{"formula": "baddeleyite-type hafnium(IV) oxide", "case": "complex of a sulfur dopant on an oxygen site and the oxygen vacancy, charge +1, spin 1/2, on the O site with 3 Hf at a mean 2.08 Å and the O site with 3 Hf at a mean 2.08 Å, about C1 symmetry, nucleus: Hf with 6 O at 2.03 to 2.24 Å and 1 S at 3.24 Å, 3.43 Å from the atom with the most spin", "xc": "DD-PBE0 on HSE06 geometries", "Voronoi atomic spin population ρ [electrons]": 0.212}
{"formula": "(101) face of alpha-cristobalite SiO₂ carrying 4.9 hydroxyls per square nanometre as single silanols", "case": "surface O atom (bonded to Si, and to La of the adsorbate; level with the adsorbate-free surface's top heavy atom) beside the adsorbed product of the step O-La(C5H5)2* + O3 → O-La(C5H5)(C5H5O3)* (earlier: LaCp3 binds at O-H and loses Cp as CpH), θ = 0.61 nm⁻²", "xc": "r2SCAN ΔSCF on r2SCAN+rVV10 geometries", "remark": "its lab check passed, but had no case like this; the product may have lower forms", "BE(O 1s) relative to E_vac of the surface prior to adsorption (single-line experimental calibration) [eV]": 535.68, "O 1s chemical shift referenced to the substrate's own O 1s line [eV]": -2.29, "ΔBE_initial(O 1s) vs. substrate peak [eV]": -1.56, "relaxation contribution to the O 1s chemical shift with respect to the substrate peak [eV]": -0.73}